| crystal | system | functional | remark | result |
|---|---|---|---|---|
| disordered RuO2 layer on Ru(0001), with 3.8 OH per nm² (a model of ruthenium's native oxide), carrying the product of O-H* + RuO4 → O-RuO3(OH)* | reaction RuO3(OH)* + H2 → (RuO3(OH)·H2)* (with its H-H bond parted), 1.57 nm² periodic slab model | r2SCAN+rVV10 | one patch of a glass that a learned potential made; the reference surface relaxed to a lower form; the surface rearranged as it relaxed | H-O distance at the transition state (a bond that the reaction forms, shorter of two) 1.40 Å; H-O distance at the transition state (a bond that the reaction forms, longer of two) 1.50 Å; H-H separation in the transition state, bond broken in the reaction 0.91 Å; lower bound for the imaginary normal-mode frequency of the first-order saddle point 1284 cm⁻¹; zero-point energy difference between the transition state and the separated reactants 0.08 eV |
| amorphous HfO$_{2}$ with 6.7 OH per nm², carrying the product of O-H* + MoOF$_{4}$ → O-MoOF$_{3}$* + HF | reaction MoOF3* + H2 → MoHF3(OH)*, 1.19 nm² periodic slab model | r2SCAN+rVV10 | one patch of a glass that a learned potential made; the precursor's own reaction is doubtful | d$_{TS}$(H–O) of the bond formed in the reaction 1.26 Å; d$_{TS}$(Mo–H) of the bond formed in the reaction 1.87 Å; H-H separation in the transition state, bond broken in the reaction 1.01 Å; lower bound for the imaginary normal-mode frequency of the first-order saddle point 1568 cm⁻¹ |
| a-Al$_{2}$O$_{3}$ with a surface OH coverage of 7.2 per nm² | reaction C6H12BO3* + H* → C6H13BO3 at a full inhibitor layer of pinacolborane (bound by HBpin + H* → BC6H12O2* + H2; 2.7 per nm²), 1.11 nm² periodic slab model | r2SCAN+rVV10 | one patch of a glass that a learned potential made; the slab has a lower form | d$_{TS}$(H–O) of the bond formed in the reaction 1.07 Å; d$_{TS}$(O–H) of the bond cleaved in the reaction 1.43 Å; d$_{TS}$(O–Al) of the bond cleaved in the reaction 2.08 Å; lower bound for the imaginary normal-mode frequency of the first-order saddle point 353 cm⁻¹; E$_{a}$(with ZPE) − E$_{a}$(without ZPE) -0.12 eV |
| bare TiN(100) | reaction C5H9O2* + H2 → tBuCOOH + H* at a full inhibitor layer of pivalic acid (bound by tBuCOOH → C5H9O2* + ½ H2; 3.9 per nm²), 1.78 nm² cell | r2SCAN+rVV10 | the reference surface relaxed to a lower form | d$_{TS}$(H–O) of the bond formed in the reaction 1.00 Å; H-H separation in the transition state, bond broken in the reaction 1.66 Å; O-Ti interatomic distance at the TS geometry (shorter of two bonds broken in the reaction) 2.25 Å; longer of the two scissile O–Ti bond lengths in the TS geometry 3.65 Å; lower bound for the imaginary normal-mode frequency of the first-order saddle point 396 cm⁻¹; zero-point energy difference between the transition state and the separated reactants 0.18 eV |